Calculations on In2 S4 Zn1 (space group #160) with r2SCAN+rVV10 yield a surface sulfur vacancy formation energy of 1.26 eV.

With r2SCAN+D4, we obtain for Hf1 S3 (space group #11) a surface sulfur vacancy formation energy of 0.38 eV.